According to r²SCAN, Th3Si2 (P4/mbm) has a K0 of 92 GPa.

According to r²SCAN, Ir₁₅Ga₁₆ (R3̄m, rhombohedral) has a K0 of 231 GPa.

According to r2SCAN+rVV10, Li₃Ga₂C₃ (P3̄m1, trigonal) has a K0 of 72 GPa.

According to r²SCAN, Pd9Si2 (Pnma) has a K0 of 178 GPa.

At the r²SCAN level, Lu₂SCl₄ (Pnna, orthorhombic) shows a K0 of 11 GPa.

According to r²SCAN, Ni3Se8 (R-3) has a K0 of 62 GPa.

At the r²SCAN level, MnPd₇ (Fm3̄m, cubic) shows a K0 of 175 GPa.

At the r2SCAN+rVV10 level, Co₄GeC₁₃O₁₃ (P1̄, triclinic) shows a K0 of 10 GPa.

At the r2SCAN+rVV10 level, BaAuC₆ (Pmm2, orthorhombic) shows a K0 of 104 GPa.

At the r²SCAN level, YPaAs₂ (R3̄m, rhombohedral) shows a K0 of 88 GPa.

According to r2SCAN+rVV10, Zn₂GeTe₄ (P3̄m1, trigonal) has a K0 of 28 GPa.

According to r²SCAN, Mn₃Pd (Pm3̄n, cubic) has a K0 of 106 GPa.

According to r2SCAN+rVV10, RbSn₃₀MoSe₃₂ (P1, triclinic) has a K0 of 28 GPa.

According to r²SCAN, LiRh₂O₄ (P2/m, monoclinic) has a K0 of 89 GPa.

According to r²SCAN, Ca2Pd9Hg (P4/mmm) has a K0 of 122 GPa.

According to r²SCAN, half-Heusler LiZnAs (F-43m) has a K0 of 61 GPa.

At the r²SCAN level, In2Ti2O7 (Fd-3m) shows a K0 of 206 GPa.

According to r²SCAN, MgTi8O6 (P2/m) has a K0 of 165 GPa.

According to r²SCAN, TaVMo₄ (Cmmm, orthorhombic) has a K0 of 249 GPa.

According to r²SCAN, NaAg₂O₄ (I4₁/a, tetragonal) has a K0 of 46 GPa.

At the r2SCAN+rVV10 level, Mg34SiTe36 (Pm) shows a K0 of 36 GPa.

At the r²SCAN level, L10 PtZn shows a K0 of 198 GPa.

According to r2SCAN+U, Y₃WO₇ (Cmcm, orthorhombic) has a K0 of 163 GPa.

At the r²SCAN level, Mo₄CoIr₃ (Pmm2, orthorhombic) shows a K0 of 294 GPa.